With ωB97M-V//r²SCAN+rVV10, we obtain for H2 adsorbed on a full inhibitor layer of hexamethyldisilazane (bound by SiMe3(NHSiMe3) + H* → SiC3H9* + SiC3H11N; 2.7 per nm²) on amorphous Al2O3 film surface with an areal OH density of 7.2/nm² (surface cell area 1.11 nm²) (remark: r2SCAN+rVV10 missed its lab check on layers' densities and losses; one patch of a glass that a learned potential made; the slab has a lower form) an E_ads of the molecule (negative = bound) of -0.07 eV.